Calculated properties

- BaGeTeO6 [P312]: r2SCAN meta-GGA max. k_t² 0.0 %, largest d_33 over all crystal orientations 1.0 pC/N, largest e_33 over all crystal orientations 0.09 C m⁻², maximum effective transverse piezoelectric coefficient e31,f 0.16 C m⁻², maximum piezoelectric voltage constant g_33 10.9 mV m/N, largest ratio of the squared effective piezoelectric coefficient e31,f to the absolute permittivity 0.3 GPa
- In1 N3 Ti4 [P6₃/mmc, No. 194]: r2SCAN with the coupling to phonons Sommerfeld constant γ from r2SCAN 4.70 mJ/(mol K²)